reaction Cu(hfac)(vtms)* → Cu(hfac)* + vtms* on Al/Cu-terminated η2-CuAl(001) (axes b < c < a), hfac: hexafluoroacetylacetonate, vtms: vinyltrimethylsilane, SiC5H12 / harmonic transition-state theory on optB88-vdW//rev-vdW-DF2 (remark: the same calculation in rev-vdW-DF2 missed its lab check on barriers; it probably has a faster way to split; only an estimate, as no saddle converged) / log10 of the forward rate constant in s⁻¹ (200 °C): 7.0 / log10 of the forward rate constant in s⁻¹ (300 °C): 8.1 / log10 of the forward rate constant in s⁻¹ (400 °C): 8.9 / log10 of the backward rate constant in s⁻¹ (300 °C, per site at unit coverages): 2.8 / log10 of the reaction probability per collision from the gas (300 °C): 0.0